Simulation summary

At the GGA-PBEsol level, HfZr2N3 (Cmmm) shows a calculated energy gap of 0.00 eV.
At the AM05 level, GeSiSb2O (Cc) shows a calculated energy gap of 0.00 eV.